Calculated properties

compound	space group	functional	λ_dip (reflectance) [nm]	reflectivity at the bottom of the spectral dip [%]
Y6Te3Se2S	C2/m	r2SCAN+rVV10	410	17
Ba3Cu	#123	r2SCAN	740	49